MgZnGeS4 (I-4) by DD-RSH-CAM → calculated bandgap 4.2 eV
AlAuPd4 (#2) by GGA-PBEsol → mean atomic volume 15 A^3/atom
half-Heusler PtSbSc, -2% (110) biaxial strain by WC → calculated bandgap 0.5 eV
Br4ClISc2 (#8) by vdW-DF2 → calculated bandgap 2.3 eV
N3WY (#6), +2.4% (001) biaxial strain, out-of-plane dimension fixed by r²SCAN → average nearest-neighbor distance 1.960 Å, d_min(Y–first shell) 2.304 Å, longest Y bond length in the first coordination shell 2.412 Å
IrNiP2Y (#119) by MACE-MPA-0 (machine-learned potential) → formation energy from the elements -0.9 eV/atom
CaMgTe2 (#123) by r2SCAN+SOC → harmonic mean of the directional hole effective masses 0.264 m_e
LaFBr2 (P63/mmc), +0.75% uniaxial strain along [11-20] by rVV10 (remark: without LO-TO splitting) → top zone-centre optical mode 301 cm^-1